First-principles data

LAK on r2SCAN geometries run on non-crystalline In-Ga oxide of metal composition In:Ga = 1:2, O atom (bonded to 2 In and 1 Ga; 3.63 Å from the defect) at interstitial H (charge -1; as H on metal; nearest metals Ga at 1.6 Å, In at 1.9 Å, Ga at 2.9 Å, Ga at 3.3 Å and In at 3.6 Å) (remark: such values missed their lab check; a learned potential made the glass; usually not the lowest form at this charge) finished: ¹⁷O QCC (C_Q) = 4.87 MHz
LAK on r2SCAN geometries run on amorphous indium gallium zinc oxide with an atomic ratio of In:Ga:Zn = 5:1:3, O atom (bonded to 2 In and 2 Zn; 2.49 Å from the defect) at interstitial H (charge +1; as a hydroxyl; nearest metals Zn at 2.6 Å, In at 2.6 Å, In at 2.7 Å, In at 2.7 Å and In at 2.8 Å) (remark: such values missed their lab check; a learned potential made the glass) finished: ¹⁷O QCC (C_Q) = -1.26 MHz
LAK on r2SCAN geometries run on non-crystalline In-Zn oxide of metal composition In:Zn = 5:1, O atom (bonded to 4 In; 2.58 Å from the defect) at an O vacancy holding one H (charge +1; as H on metal; the missing O was bonded to 4 In; nearest metals In at 2.0 Å, In at 2.4 Å, In at 2.4 Å, In at 2.9 Å and In at 3.4 Å) (remark: such values missed their lab check; a learned potential made the glass) finished: ¹⁷O QCC (C_Q) = 0.76 MHz
HSE06 on r2SCAN geometries run on amorphous Ga-Zn oxide (Ga:Zn = 1:1), O atom (of a hydroxyl; neighbours Zn at 2.04 Å (which has 4 O), Zn at 2.08 Å (4 O), Zn at 2.15 Å (4 O); H at 0.983 Å; 0.98 Å from the defect) at interstitial H (charge +1; as a hydroxyl; nearest metals Zn at 2.4 Å, Zn at 2.5 Å, Zn at 2.5 Å, Ga at 3.0 Å and Zn at 3.0 Å) (remark: such values missed their lab check; a learned potential made the glass) finished: ¹⁷O QCC (C_Q) = -4.83 MHz, quadrupolar asymmetry = 0.53
r2SCAN with semicore states run on non-crystalline In-Zn oxide of metal composition In:Zn = 1:5, O atom (bonded to 1 In and 3 Zn at 1.93 to 2.32 Å), quenched, defect-free, sample ID 6 (remark: such values missed their lab check; a learned potential made the glass) finished: ¹⁷O QCC (C_Q) = 1.99 MHz
LAK on r2SCAN geometries run on amorphous In-Ga-Zn oxide (In:Ga:Zn = 1:1:2), O atom (bonded to 1 In, 1 Ga and 1 Zn; 3.01 Å from the defect) at an O vacancy holding one H (charge -1; as H on metal; the missing O was bonded to 1 In, 1 Ga and 1 Zn; nearest metals Ga at 1.7 Å, In at 2.2 Å, Zn at 2.4 Å, Zn at 3.1 Å and Zn at 3.2 Å) (remark: such values missed their lab check; a learned potential made the glass; it may ionize in a larger cell; metals trap two of the electrons, and in HSE06 such forms are almost never as stable as charge +1) finished: ¹⁷O QCC (C_Q) = 4.88 MHz
LAK on r2SCAN geometries run on non-crystalline In-Ga oxide of metal composition In:Ga = 1:1, O atom (bonded to 3 In; 3.35 Å from the defect) at interstitial H (charge +1; as a hydroxyl; nearest metals In at 2.6 Å, In at 2.6 Å, In at 3.0 Å, In at 3.4 Å and In at 3.4 Å) (remark: such values missed their lab check; a learned potential made the glass) finished: ¹⁷O QCC (C_Q) = 4.97 MHz
LAK on r2SCAN geometries run on non-crystalline In-Ga oxide of metal composition In:Ga = 3:1, O atom (bonded to 4 In; 3.07 Å from the defect) at an O vacancy holding one H (charge +1; as H on metal; the missing O was bonded to 3 In and 1 Ga; nearest metals Ga at 1.8 Å, In at 2.2 Å, In at 2.3 Å, In at 2.8 Å and Ga at 3.4 Å) (remark: such values missed their lab check; a learned potential made the glass) finished: ¹⁷O QCC (C_Q) = -2.26 MHz
HSE06 on r2SCAN geometries run on non-crystalline In-Ga oxide of metal composition In:Ga = 1:5, O atom (bonded to 3 Ga; to 4 Ga without the defect; 3.36 Å from the defect) at an O vacancy holding two H (charge 0; as two H on metals; the missing O was bonded to 1 In and 2 Ga; nearest metals Ga at 2.0 Å, In at 2.0 Å, Ga at 2.4 Å, Ga at 3.0 Å and Ga at 3.2 Å) (remark: such values missed their lab check; a learned potential made the glass) finished: ¹⁷O QCC (C_Q) = 4.89 MHz
LAK on r2SCAN geometries run on non-crystalline Ga-Zn oxide of metal composition Ga:Zn = 1:2, O atom (bonded to 1 Ga and 3 Zn; 2.76 Å from the defect) at an O vacancy (charge 0; the missing O was bonded to 2 Ga and 2 Zn; nearest metals Ga at 1.5 Å, Zn at 1.5 Å, Ga at 1.9 Å, Zn at 2.9 Å and Ga at 3.5 Å) (remark: such values missed their lab check; a learned potential made the glass; the sign means little, as η is near 1) finished: ¹⁷O QCC (C_Q) = -1.25 MHz
HSE06 on r2SCAN geometries run on amorphous indium gallium zinc oxide with an atomic ratio of In:Ga:Zn = 5:1:6, O atom (bonded to 2 In and 1 Zn; 3.92 Å from the defect) at an O vacancy holding two H (charge 0; as one H on metal and a hydroxyl; the missing O was bonded to 2 In and 1 Ga; nearest metals Ga at 1.9 Å, In at 2.3 Å, In at 2.5 Å, Zn at 3.2 Å and Zn at 3.8 Å) (remark: such values missed their lab check; a learned potential made the glass; it may ionize in a larger cell; the sign means little, as η is near 1) finished: ¹⁷O QCC (C_Q) = 4.91 MHz
LAK on r2SCAN geometries run on amorphous indium gallium zinc oxide with an atomic ratio of In:Ga:Zn = 1:4:1, O atom (bonded to 1 In and 2 Ga at 1.85 to 2.14 Å), quenched, defect-free, sample ID 6 (remark: such values missed their lab check; a learned potential made the glass) finished: ¹⁷O QCC (C_Q) = 4.83 MHz
LAK on r2SCAN geometries run on amorphous indium gallium zinc oxide with an atomic ratio of In:Ga:Zn = 3:1:1, O atom (bonded to 3 In and 1 Zn at 2.07 to 2.21 Å), quenched, defect-free, sample ID 7 (remark: such values missed their lab check; a learned potential made the glass) finished: ¹⁷O QCC (C_Q) = -3.10 MHz
r2SCAN with semicore states run on amorphous In-Ga-Zn oxide (In:Ga:Zn = 4:1:1), O atom (bonded to 4 In at 2.15 to 2.28 Å), defect-free, quenched sample 7 (remark: such values missed their lab check; a learned potential made the glass) finished: ¹⁷O QCC (C_Q) = -2.65 MHz
r2SCAN with semicore states run on non-crystalline Ga-Zn oxide of metal composition Ga:Zn = 1:5, O atom (bonded to 1 Ga and 3 Zn at 1.85 to 2.33 Å), quenched, defect-free, sample ID 7 (remark: such values missed their lab check; a learned potential made the glass) finished: ¹⁷O QCC (C_Q) = -3.40 MHz
HSE06 on r2SCAN geometries run on non-crystalline In-Zn oxide of metal composition In:Zn = 1:2, O atom (bonded to 1 In and 3 Zn; 2.91 Å from the defect) at an O vacancy (charge +2; the missing O was bonded to 3 In and 1 Zn; nearest metals In at 2.2 Å, Zn at 2.2 Å, In at 2.5 Å, In at 2.5 Å and Zn at 3.2 Å) (remark: such values missed their lab check; a learned potential made the glass; includes a lasting rearrangement of the glass) finished: ¹⁷O QCC (C_Q) = 3.71 MHz
r2SCAN meta-GGA run on amorphous In-Ga-Zn oxide (In:Ga:Zn = 2:3:1), O atom (bonded to 2 In and 1 Ga; to 3 In and 1 Ga without the defect; 2.51 Å from the defect) at interstitial H (charge -1; as a hydroxyl; nearest metals Ga at 2.4 Å, Ga at 2.5 Å, In at 2.6 Å, Ga at 2.7 Å and In at 2.9 Å) (remark: such values missed their lab check; a learned potential made the glass; it may ionize in a larger cell; metals trap two of the electrons, and in HSE06 such forms are almost never as stable as charge +1) finished: ¹⁷O QCC (C_Q) = 5.24 MHz, quadrupolar asymmetry = 0.33
LAK on r2SCAN geometries run on non-crystalline Ga-Zn oxide of metal composition Ga:Zn = 2:1, O atom (bonded to 2 Ga and 2 Zn; 3.65 Å from the defect) at interstitial H (charge -1; as H on metal; nearest metals Ga at 1.6 Å, Ga at 2.7 Å, Zn at 2.8 Å, Zn at 3.0 Å and Ga at 3.0 Å) (remark: such values missed their lab check; a learned potential made the glass; usually not the lowest form at this charge; includes a lasting rearrangement of the glass; the sign means little, as η is near 1) finished: ¹⁷O QCC (C_Q) = -3.24 MHz
LAK on r2SCAN geometries run on amorphous InGaZnO4 (cooled at 3 K/ps), O atom (bonded to 1 In, 1 Ga and 1 Zn; 2.51 Å from the defect) at an O vacancy holding two H (charge +2; as one H on metal and a hydroxyl; the missing O was bonded to 2 In and 2 Zn; nearest metals In at 2.1 Å, In at 2.1 Å, Zn at 2.2 Å, Zn at 2.5 Å and Ga at 3.4 Å) (remark: such values missed their lab check; a learned potential made the glass) finished: ¹⁷O QCC (C_Q) = 4.21 MHz
r2SCAN meta-GGA run on Ga2O3 in the amorphous state, O atom (bonded to 3 Ga; 2.91 Å from the defect) at an O vacancy holding one H (charge +1; as H on metal; the missing O was bonded to 3 Ga; nearest metals Ga at 1.7 Å, Ga at 1.9 Å, Ga at 2.8 Å, Ga at 2.9 Å and Ga at 3.2 Å) (remark: such values missed their lab check; a learned potential made the glass) finished: ¹⁷O QCC (C_Q) = 3.30 MHz, quadrupolar asymmetry = 0.48
r2SCAN meta-GGA run on non-crystalline In-Zn oxide of metal composition In:Zn = 1:3, O atom (bonded to 4 Zn; 3.44 Å from the defect) at an O vacancy (charge +2; the missing O was bonded to 1 In and 3 Zn; nearest metals Zn at 2.1 Å, Zn at 2.1 Å, In at 2.5 Å, Zn at 2.8 Å and In at 3.3 Å) (remark: such values missed their lab check; a learned potential made the glass) finished: ¹⁷O QCC (C_Q) = -1.71 MHz, quadrupolar asymmetry = 0.60
r2SCAN with semicore states run on amorphous indium gallium zinc oxide with an atomic ratio of In:Ga:Zn = 1:3:2, O atom (bonded to 1 In, 2 Ga and 1 Zn at 1.98 to 2.23 Å), quenched, defect-free, sample ID 8 (remark: such values missed their lab check; a learned potential made the glass) finished: ¹⁷O QCC (C_Q) = 2.28 MHz
HSE06 on r2SCAN geometries run on non-crystalline In-Zn oxide of metal composition In:Zn = 1:1, O atom (bonded to 2 In and 1 Zn; 3.14 Å from the defect) at interstitial H (charge -1; as a hydroxyl; nearest metals Zn at 2.6 Å, Zn at 2.6 Å, In at 2.7 Å, In at 2.7 Å and Zn at 3.0 Å) (remark: such values missed their lab check; a learned potential made the glass; it may ionize in a larger cell; metals trap two of the electrons, and in HSE06 such forms are almost never as stable as charge +1; includes a lasting rearrangement of the glass) finished: ¹⁷O QCC (C_Q) = 5.63 MHz
LAK on r2SCAN geometries run on amorphous In-Zn oxide (In:Zn = 2:1), O atom (bonded to 1 In and 2 Zn; 2.97 Å from the defect) at interstitial H (charge -1; as H on metal; nearest metals In at 1.8 Å, In at 1.9 Å, Zn at 2.9 Å, In at 3.0 Å and In at 3.2 Å) (remark: such values missed their lab check; a learned potential made the glass; usually not the lowest form at this charge) finished: ¹⁷O QCC (C_Q) = 4.46 MHz
r2SCAN with semicore states run on non-crystalline In-Ga oxide of metal composition In:Ga = 2:1, O atom (bonded to 2 In and 1 Ga at 1.90 to 2.14 Å), quenched, defect-free, sample ID 5 (remark: such values missed their lab check; a learned potential made the glass) finished: ¹⁷O QCC (C_Q) = 5.62 MHz
LAK on r2SCAN geometries run on non-crystalline Ga-Zn oxide of metal composition Ga:Zn = 5:1, O atom (bonded to 3 Ga; 3.59 Å from the defect) at an O vacancy holding one H (charge -1; as H on metal; the missing O was bonded to 3 Ga; nearest metals Ga at 1.5 Å, Ga at 1.5 Å, Ga at 1.8 Å, Ga at 3.3 Å and Ga at 3.5 Å) (remark: such values missed their lab check; a learned potential made the glass; metals trap two of the electrons) finished: ¹⁷O QCC (C_Q) = 4.33 MHz
LAK on r2SCAN geometries run on amorphous indium gallium zinc oxide with an atomic ratio of In:Ga:Zn = 2:1:3, O atom (bonded to 2 In, 1 Ga and 1 Zn; 3.24 Å from the defect) at interstitial H (charge -1; as a hydroxyl; nearest metals Zn at 2.4 Å, Ga at 2.5 Å, Ga at 2.5 Å, Ga at 2.6 Å and Zn at 3.3 Å) (remark: such values missed their lab check; a learned potential made the glass; metals trap two of the electrons, and in HSE06 such forms are almost never as stable as charge +1; includes a lasting rearrangement of the glass) finished: ¹⁷O QCC (C_Q) = -4.10 MHz
r2SCAN with semicore states run on amorphous indium gallium zinc oxide with an atomic ratio of In:Ga:Zn = 3:2:1, O atom (bonded to 4 In at 2.09 to 2.25 Å), quenched, defect-free, sample ID 6 (remark: such values missed their lab check; a learned potential made the glass) finished: ¹⁷O QCC (C_Q) = -1.60 MHz
r2SCAN meta-GGA run on amorphous indium gallium zinc oxide with an atomic ratio of In:Ga:Zn = 1:2:1, O atom (bonded to 1 In and 2 Ga; 2.72 Å from the defect) at an O vacancy holding one H (charge +1; as H on metal; the missing O was bonded to 2 In, 1 Ga and 1 Zn; nearest metals Zn at 2.0 Å, In at 2.2 Å, In at 2.3 Å, Ga at 2.5 Å and In at 3.3 Å) (remark: such values missed their lab check; a learned potential made the glass) finished: ¹⁷O QCC (C_Q) = 5.76 MHz, quadrupolar asymmetry = 0.50
r2SCAN meta-GGA run on amorphous In-Ga-Zn oxide (In:Ga:Zn = 1:3:6), O atom (bonded to 1 In and 4 Zn; 3.61 Å from the defect) at interstitial H (charge +1; as a hydroxyl; nearest metals Ga at 2.4 Å, Ga at 2.5 Å, Zn at 2.6 Å, Zn at 2.7 Å and Ga at 2.9 Å) (remark: such values missed their lab check; a learned potential made the glass) finished: ¹⁷O QCC (C_Q) = 1.27 MHz, quadrupolar asymmetry = 0.30